First-principles data

strontium zirconium titanium oxide Sr2ZrTiO6 (I4/m, tetragonal)
functional: r2SCAN+rVV10
V/N: 12.8 Å³/atom